First-principles data

With TM, we obtain for monoclinic Y₄Te₃SeS₃ (space group C2, No. 5) a cell volume per atom of 28 A^3/atom.